First-principles data

Formula  Symmetry  System  Functional  ΔEf without atomic relaxation [eV]  Change in total magnetic moment [μ_B]
InBiBa2S5  Cmc2_1  neutral point defect V(S), under S-rich growth conditions, 4a site at x = 0, y = 0.5, z = 0.91  r2SCAN+rVV10  3.16  0.0